DFT results

Task: estimate the MACE-MPA-0 (machine-learned potential) result for SrPbHf2O6 (space group Pmm2, orthorhombic) (remark: without LO-TO splitting).
Answer: highest Γ-point phonon frequency 773 1/cm

Q: What does PET-OMat-S (machine-learned potential) give for rock-salt germanium carbide (space group Fm-3m, cubic) (biaxial ε∥ = -3%, (001) plane) (remark: without LO-TO splitting)?
A: The highest Γ-point phonon frequency is 322 1/cm.

Q: What does DFT-r2SCAN give for B1 tantalum carbide (remark: without LO-TO splitting)?
A: The highest Γ-point phonon frequency is 524 1/cm.

Q: What does SevenNet-0 (machine-learned potential) give for ordered AgTa0.5Nb0.5O3 (space group P4/mmm, tetragonal) (remark: without LO-TO splitting)?
A: The highest Γ-point phonon frequency is 886 1/cm.

Q: What does DFT-PBEsol give for CoSbS (space group P213) (-1.6% biaxial strain in the (001) plane) (remark: without LO-TO splitting)?
A: The highest Γ-point phonon frequency is 364 1/cm.

Task: estimate the SevenNet-0 (machine-learned potential) result for Y2PTe2S (space group P-3m1, trigonal) (remark: doubtful: it relaxed to a cell whose proportions differ from the given one's by over 8%; without LO-TO splitting).
Answer: highest Γ-point phonon frequency 245 1/cm

Q: What does DFT (LDA) give for KLi2PS4 (space group I-42m, tetragonal) (remark: without LO-TO splitting)?
A: The highest Γ-point phonon frequency is 541 1/cm.

Q: What does DFT-PBE give for MoSi2-type OsAl2 (biaxial ε∥ = +0.8%, (001) plane) (remark: without LO-TO splitting)?
A: The highest Γ-point phonon frequency is 453 1/cm.